Computed values

lanthanum trialuminide (Pmmn, No. 59)
functional: LDA
density of electronic states g(E) within roughly 0.2 eV on either side of the Fermi level: 0.343 states/eV per atom

Au3In (Pmmn), -1.5% biaxial strain in the (001) plane
functional: HSE06
density of electronic states g(E) within roughly 0.2 eV on either side of the Fermi level: 0.259 states/eV per atom
strain energy per atom: 4.544 meV/atom
mean in-plane stress σ_∥ (positive = tensile): -2.319 GPa

NNiZr₃ (Cmcm, No. 63)
functional: r²SCAN
density of electronic states g(E) within roughly 0.2 eV on either side of the Fermi level: 0.492 states/eV per atom

EuC2 (I4/mmm)
functional: LDA+U
density of electronic states g(E) within roughly 0.2 eV on either side of the Fermi level: 0.607 states/eV per atom
average band velocity magnitude at E_F: 1.863 10⁵ m/s
near-E_F spin polarization: 83.97 %
largest local spin magnetic moment μ_spin: 6.547 Bohr magnetons

Cu₅Rh (Cmmm, No. 65), +3.6% shear deformation between [100] and [001]
functional: r²SCAN
density of electronic states g(E) within roughly 0.2 eV on either side of the Fermi level: 0.437 states/eV per atom
strain energy per atom: 4.290 meV/atom
σ_shear: 3.119 GPa

BInSb₂ (P-4m2, No. 115), ε = +1.6% along [001], all other strain components zero
functional: WC
density of electronic states g(E) within roughly 0.2 eV on either side of the Fermi level: 0.155 states/eV per atom
average band velocity magnitude at E_F: 4.584 10⁵ m/s

CGe₂Pb₂Sn (I-4m2, No. 119), +3.6% shear deformation between [001] and [110]
functional: OFR2
density of electronic states g(E) within roughly 0.2 eV on either side of the Fermi level: 0.261 states/eV per atom
strain energy per atom: 4.455 meV/atom
σ_shear: 1.211 GPa

In₃Zr₅ (Cmmm, No. 65), using the Ti₅In₃ cell parameters
functional: r²SCAN
density of electronic states g(E) within roughly 0.2 eV on either side of the Fermi level: 0.673 states/eV per atom

Al₂AsGa₂N₃ (P3m1, No. 156), ε_biax = +2% in the (0001) plane
functional: LDA
density of electronic states g(E) within roughly 0.2 eV on either side of the Fermi level: 0.095 states/eV per atom

Co₂GeNi₂Si (P4mm, No. 99), using the Pd₂Ni₂GeSi cell parameters
functional: PBEsol
density of electronic states g(E) within roughly 0.2 eV on either side of the Fermi level: 1.355 states/eV per atom
near-E_F spin polarization: -70.37 %
largest local spin magnetic moment μ_spin: 0.859 Bohr magnetons

AuPd₂Sn₂ (P-3m1, No. 164)
functional: PBEsol
density of electronic states g(E) within roughly 0.2 eV on either side of the Fermi level: 0.291 states/eV per atom

Al₃CaSr₂ (P4/mmm, No. 123)
functional: r²SCAN
density of electronic states g(E) within roughly 0.2 eV on either side of the Fermi level: 0.543 states/eV per atom
intraband plasma frequency ω_p (isotropic average): 4.790 eV
in-plane Drude plasma frequency: 5.270 eV
Drude ħω_p (c-axis component): 3.644 eV
⟨ρλ⟩ (orientational average): 15.15 10⁻¹⁶ Ω m²
(ρλ)_ab: 13.65 10⁻¹⁶ Ω m²

TiCu2Al (F-43m), on the lattice of TiCu2Ga
functional: LDA
density of electronic states g(E) within roughly 0.2 eV on either side of the Fermi level: 0.584 states/eV per atom
average band velocity magnitude at E_F: 3.283 10⁵ m/s

C₄Mo₂SiZr (P3m1, No. 156)
functional: LAK
density of electronic states g(E) within roughly 0.2 eV on either side of the Fermi level: 0.313 states/eV per atom

AgGe₂PdY (I-4m2, No. 119)
functional: BEEF-vdW
density of electronic states g(E) within roughly 0.2 eV on either side of the Fermi level: 0.337 states/eV per atom

AlRh₂Ta (P4/mmm, No. 123)
functional: LDA
density of electronic states g(E) within roughly 0.2 eV on either side of the Fermi level: 0.489 states/eV per atom
average band velocity magnitude at E_F: 6.113 10⁵ m/s
Hill-averaged shear modulus G_H: 119.8 GPa
Young's modulus (Voigt–Reuss–Hill average): 309.4 GPa
stiffness matrix element C11: 428.7 GPa
stiffness matrix element C12: 134.1 GPa